Q: What does r²SCAN+rVV10 give for a free-standing Hf0.5Zr0.5O2 slab (parent phase: polar orthorhombic Pca21, orientation: (111), cation layers: 3) (polar axis: c, ordering: alternate Hf and Zr planes, cell area: 45 Å², adsorbed per face: 4 H2O/cell, positive-to-negative face transfer: 1 H⁺/cell) (remark: not checked against measurements; some molecules are loosely bound and turn easily; sensitive to the arrangement of H; the k-mesh can miss a band edge)?
A: The electron affinity (from the bulk band edge, polarization's positive face) is 1.68 eV and the electron affinity (from the bulk band edge, polarization's negative face) is 0.83 eV.

Task: estimate the one-shot HSE06 on r²SCAN+rVV10 orbitals and geometries result for a free-standing (010) film of 6 cation layers cut from monoclinic (P21/c) ZrO2 (with 4 H2O taken up on each face per 27 Å² cell) (remark: not checked against measurements; some molecules are loosely bound and turn easily; sensitive to the arrangement of H; the k-mesh can miss a band edge).
Answer: electron affinity (from the bulk band edge, mean of both faces) 2.28 eV

Task: estimate the one-shot HSE06 on r²SCAN+rVV10 orbitals and geometries result for a free-standing (111) film of 3 cation layers cut from polar orthorhombic (Pca21) HfO2 (polar axis c, with 1 × (F⁻ added on the positive face and O replaced by F on the negative face) per 45 Å² cell) (remark: not checked against measurements; the k-mesh can miss a band edge).
Answer: electron affinity (from the bulk band edge, polarization's positive face) 2.44 eV and electron affinity (from the bulk band edge, polarization's negative face) 1.89 eV